DFT results

compound; symmetry; functional; formation enthalpy [eV/atom]
monoclinic Ni2AuAgSn4; C2/m; r2SCAN meta-GGA; -0.13